Simulation summary

| Crystal | System | Method | Length of the longest Co-N bond within the adsorbed species [angstrom] | Length of the longest C-N bond within the adsorbed species [angstrom] | C–H bond distance in the adsorbate [angstrom] |
|---|---|---|---|---|---|
| Co(iPr-dad)2 adsorbed on Al/Co-terminated CoAl(110) | iPr-dad: 1,4-diisopropyl-1,4-diazabutadiene | rev-vdW-DF2 | 2.03 | 1.52 | 1.18 |